CuF3 (#12) by rVV10 -> max. atomic spin moment m_s 1.098 μ_B
Tl2Cu2ZrS4 (C2/m), (010) surface, 7.4 Å film by r²SCAN -> conduction band minimum below the vacuum level 3.55 eV